Computed values

Compound	Space group	System	Functional	Result	experimental value
orthorhombic LiHTe	Pmc21	-	PBE+D3(BJ)	energy of formation -0.38 eV/atom	-
chalcopyrite AlAgTe2	-	(001) in-plane biaxial strain of +2.25%	HSE06@PBE	computed band gap 1.78 eV	unstrained AlAgTe2 (chalcopyrite, I-42d): band gap = 2.2 eV
orthorhombic Al3GaPSbAs2	Amm2	(001) in-plane biaxial strain of +1.2%	HSE06@PBE	computed smallest direct gap 1.358 eV	-
Hf2Au3In3	Amm2	-	DFT-PBEsol	volume 19.5 Å³/atom	-
orthorhombic Sr2SnTiO6 (strontium tin titanium oxide)	Pmm2	-	DFT-r2SCAN	volume 12.8 Å³/atom	-
tetragonal Cd2STe	P-4m2	-	DFT (LDA)	lowest optical phonon at the zone centre (negative if imaginary) 35.58 cm⁻¹	-
hexagonal GeO2	-	+2.4% biaxial strain parallel to (0001), zero out-of-plane strain	DFT-PBE	energy relative to the unstrained cell 3.195 meV/atom; mean in-plane stress, positive in tension 1.766 GPa	-
tetragonal Ba2ZrPbO6 (barium zirconium lead oxide)	I4/m	(001) in-plane biaxial strain of +0.8%	DFT-PBEsol	lowest optical phonon at the zone centre (negative if imaginary) -42.56 cm⁻¹; mean electronic relative permittivity 5.309; long-wavelength refractive index (mean over directions) 2.304; birefringence (extraordinary less ordinary index) 0.026	-